First-principles data

Formula, Method, Ga-O distance (new bond in the first product) [Å], Ga-O Mayer bond order (new bond in the first product), Hirshfeld charge on the Ga in the first product [e], H-C distance (new bond in the second product) [Å], H-C Mayer bond order (new bond in the second product)
gas-phase proton-transfer reaction Ga(C2H5)3 + CH3CH2OH → Ga(CH3CH2O)(C2H5)2 + C2H6, ωB97X-D3(BJ), 1.80, 1.03, 0.54, 1.10, 0.98